Calculated properties

## ordered MgSe0.125Te0.875 (P3m1)
PET-OMat-S (machine-learned potential) results
formation energy from the elements: -0.9 eV atom⁻¹

## lead silicide Pb3Si2 (R-3m)
PET-OMat-S (machine-learned potential) results
formation energy from the elements: 0.4 eV atom⁻¹

## magnesium copper tin sulfide MgCu2SnS4 (P-42m)
LAK results
remark: doubtful: it includes the strain energy of another functional's geometry
formation energy from the elements: -0.8 eV atom⁻¹

## ordered In0.5Ga0.5P0.25As0.75 (P3m1)
LDA results
remark: doubtful: it includes the strain energy of another functional's geometry
formation energy from the elements: -0.2 eV atom⁻¹